Computed values

Compound & Functional & Remark & Formation energy w.r.t. CH$_4$(g) + H$_2$(g) [eV] \\
\hline
EtCp adsorbed on Ni(111) & rev-vdW-DF2 & this method missed its lab check & 5.21 \\